First-principles data

Ag1 In4 Ni1 (P4/mmm), at p = 3 GPa by HISS -> minimum optical phonon frequency ω$_{min}$ at the Γ point (imaginary modes negative) 80.03 cm^-1
Si3 Sn1 (P3m1), (0001) in-plane biaxial strain of +1.5%, no out-of-plane cell relaxation by r2SCAN meta-GGA -> ΔE vs. the undeformed cell 6.263 meV atom⁻¹, ⟨σ$_{∥}$⟩ (tension positive) 2.747 GPa
hexagonal BN, [11$\bar{2}$0] axis strained uniaxially by +1% by rev-vdW-DF2 -> minimum optical phonon frequency ω$_{min}$ at the Γ point (imaginary modes negative) 48.81 cm^-1, lattice thermal conductivity perpendicular to the c axis at 300 K 403.4 W/(m K); vs experiment: unstrained BN (h-BN, P63/mmc): thermal conductivity 390 W/(m K) (in the basal plane, 298 K)
Ag1 Al2 Cu1 Te4 (I$\bar{4}$2m) by PET-OMat-S+D3(BJ) (machine-learned potential) -> isotropic shear modulus μ (Hill approximation) 16.80 GPa, modulus of elasticity (Hill average) 45.62 GPa, stiffness matrix element C11 66.13 GPa, stiffness matrix element C12 48.88 GPa, stiffness matrix element C13 45.03 GPa, stiffness matrix element C33 69.61 GPa
N2 Te1 Zr2 (P6$_{3}$/mmc) by DFT-LDA -> density of electronic states g(E) within roughly 0.2 eV on either side of the Fermi level 0.119 states/eV per atom
Ti5Al2 (C2/m) by SCAN+rVV10 -> formation energy from the elements -0.27 eV/atom
Ag1 Ca1 Cu4 (F$\bar{4}$3m) by HSE06 hybrid DFT -> density of electronic states g(E) within roughly 0.2 eV on either side of the Fermi level 0.378 states/eV per atom
CaGeO$_{3}$ perovskite (Pnma), [001] axis strained uniaxially by -0.5% by r2SCAN+D3(BJ) -> computed band gap 3.01 eV
1T-HfS2 (P-3m1) by PBEsol on HSE06 bands + SOC -> hole drift mobility μ$_{p}$ (⊥ c, T = 300 K) 9.247 cm²/Vs, hole mobility parallel to c at T = 300 K 46.95 cm²/Vs, longitudinal hole mobility μ$_{h}$ (along the stress, T = 300 K) 9.247 cm²/Vs, average μ$_{h}$ normal to the stress axis at 300 K 28.10 cm²/Vs
Pt1 Y1 Zr1 (P4/nmm) by rMS-RPBEl -> cell volume per atom 24.4 Å³/atom
BaCo2SbAs (I4mm) by GGA-PBEsol (remark: without LO-TO splitting) -> highest-frequency Γ mode without LO–TO splitting 294 cm^-1
Al1 Ga3 N2 P2 (I4/mmm) by GAM -> formation energy from the elements 0.58 eV/atom